{"formula": "gas-phase dissociation Hf(CH2SiMe3)Cl3 → HfCl3 + CH2SiMe3", "xc": "PBE0-D3(BJ)//ωB97X-D3(BJ)", "remark": "not checked against measurements", "bond dissociation energy at 0 K [eV]": 3.50}
{"formula": "bare Ru(0001)", "case": "reaction [C2H5O]* + Hf(NEtMe)4 → NEtMe* + [C2H5O]Hf(NEtMe)3 (Hf(NEtMe)4 = tetrakis(ethylmethylamido)hafnium) at a full inhibitor layer of ethanol (bound by EtOH → C2H5O* + ½ H2; 5.7 per nm²), less one molecule per cell,, 1.57 nm² cell", "xc": "r²SCAN+rVV10", "remark": "not checked against measurements", "reaction energy (from the separated reactants to the adsorbed products) [eV]": -0.21}
{"formula": "WSi2", "sg": "I4/mmm", "case": "unsupported nanowire of diameter 0.77 nm with its axis along [001], made, 27 atoms per unit cell, composition W9Si18", "xc": "RPBE on rescaled r²SCAN geometries", "remark": "run without spin, though it may be magnetic", "density of states at the Fermi level [states/(eV atom)]": 0.927}
{"formula": "gas-phase ion-pair formation e⁻ + n-C4H10 → CH3CHCH2CH3⁺ + H⁻ + e⁻", "case": "parent molecule: butane", "xc": "B2GP-PLYP-D3(BJ)//ωB97X-D3(BJ)", "remark": "not checked against measurements", "thermochemical threshold energy at 0 K [eV]": 10.74}
{"formula": "wurtzite AlN with Y on 8.33% of the cation sites, with the dopants confined to every second basal plane", "case": "stress-free, Al44Y4N48 cell", "xc": "LDA", "static permittivity perpendicular to c (at fixed strain)": 8.84, "static permittivity along c (at fixed strain)": 10.36}
{"formula": "an isolated pair of neutral Ca and Pb atoms", "case": "lowest electronic state found, classical scattering by the repulsive part of the potential, by centre-of-mass energy", "xc": "scalar-relativistic Hartree-Fock", "remark": "not checked against measurements", "momentum-transfer cross section (at 100 eV) [Å²]": 5.21, "momentum-transfer cross section (at 300 eV) [Å²]": 3.08, "momentum-transfer cross section (at 1000 eV) [Å²]": 1.62, "momentum-transfer cross section (at 3000 eV) [Å²]": 0.843}
{"formula": "Rh", "sg": "Fm-3m", "case": "Ti on Rh's site", "xc": "optB86b-vdW on r²SCAN geometries", "remark": "not checked against measurements", "solution energy (against bulk Ti) [eV]": -2.45}
{"formula": "Sn substituting for Ga, with H added, near the a-Al2O3/a-InGaZnO4 interface", "case": "2.5 Å from interface 1 on the amorphous InGaZnO4 side", "xc": "r2SCAN", "remark": "one site in one model; one charge is only metastable; the glass itself may hold the carrier; includes a wider rearrangement of the stack; the same calculation in HSE06 missed its lab check", "transition level above valence band of amorphous InGaZnO4 (+2/0) [eV]": 2.37}
{"formula": "bare TiN(100)", "case": "N atom (bonded to N, and to Ti of the surface) of intact adsorbed N2, coverage 0.86 per nm²", "xc": "r²SCAN+rVV10", "bond length N-N [Å]": 1.11, "bond length N-Ti (to the surface) [Å]": 2.17, "height above the adsorbate-free surface's top heavy atom [Å]": 2.1}
{"formula": "reaction MoHCp2* → MoCp2* + H* on Mo/Si-terminated tetragonal MoSi2(110)", "xc": "optB88-vdW//rev-vdW-DF2", "remark": "this method puts whole depositions too far uphill", "reaction energy (each species adsorbed separately) [eV]": 0.07}
{"formula": "P–Ag pair (neutral atoms, isolated)", "case": "stationary Ag atom bombarded by P at the stated lab energy, classical treatment, repulsive wall only, lowest state found", "xc": "scalar-relativistic r²SCAN", "remark": "not checked against measurements", "nuclear stopping cross section (at 129 eV) [eV Å²]": 165, "nuclear stopping cross section (at 386 eV) [eV Å²]": 311, "nuclear stopping cross section (at 1287 eV) [eV Å²]": 539, "nuclear stopping cross section (at 3861 eV) [eV Å²]": 780}
{"formula": "monoclinic ZrO2", "sg": "P2_1/c", "case": "Ga_Zr-V_O complex, charge -1, on the O site with 3 Zr at 2.05 to 2.16 Å, atom: Ga with 3 O at 1.95 to 2.38 Å, part of the defect", "xc": "r²SCAN ΔSCF", "remark": "such values missed their lab check, which had only other elements", "core-level Ga 2p binding-energy shift (relative to Ga on Zr's site at charge -1) [eV]": -0.30, "initial-state part of the Ga 2p shift (relative to Ga on Zr's site at charge -1) [eV]": 0.08, "final-state (screening) part of the Ga 2p shift (relative to Ga on Zr's site at charge -1) [eV]": -0.38}
{"formula": "CoSi2", "sg": "Fm-3m", "case": "fluorite structure, [111] tension at a constant hydrostatic pressure of 8 GPa, other stress components relaxed, stress and strain relative to the hydrostatic state", "xc": "r2SCAN", "remark": "the structure may change to another form before the highest stress; past the first instability in r2SCAN", "lowest phonon frequency (over a small supercell's wavevectors without the translations, negative if imaginary, at 25% tensile strain) [THz]": -1.72, "lowest phonon frequency (over a small supercell's wavevectors without the translations, negative if imaginary, at 30% tensile strain) [THz]": -3.42}
{"formula": "elementary step NH3* → NH2* + H* on CO-covered Mo(110) with 7.1 preadsorbed CO per nm²", "case": "surface cell area 1.12 nm²", "xc": "harmonic transition-state theory on r²SCAN+rVV10//rev-vdW-DF2", "remark": "the same calculation in rev-vdW-DF2 missed its lab check on clean surfaces' barriers; the layer rearranges into a higher form than its reference, and a lower one may exist; any barrier to entering the layer is left out", "log10 of the reaction probability per collision from the gas (300 °C, if the layer doesn't block it)": 0.0}
{"formula": "a-SiO2 (4.1 OH/nm²)", "case": "band of the antisymmetric Si-O stretch of O bonded to two Si (the lower in wavenumber of 2 such; one mode per cell) at the reacting site after the step O-H* + O-SiCl3* → (O)2SiCl2* + HCl (earlier: SiCl4 binds at O-H and loses Cl as HCl), cell area 1.5 nm²", "xc": "rev-vdW-DF2", "remark": "such values missed their lab check in r2SCAN+rVV10; one small patch, and a learned potential made the glass; the product may have lower forms", "harmonic wavenumber [cm-1]": 938}
{"formula": "bare Cu(100)", "case": "ordered monolayer of the phosphonic acid C12H11O3P (R-PO(OH)2 → RPO3H* + ½ H2, R = biphenyl-4-yl), 3.94 molecules per nm², 2 per cell", "xc": "rev-vdW-DF2", "remark": "not checked against measurements", "reaction energy per molecule (from the uncoated surface and the gas, negative if favourable) [eV]": -2.42, "reaction energy per area (from the uncoated surface and the gas, negative if favourable) [eV/nm²]": -9.5, "work function of the uncoated surface [eV]": 4.82}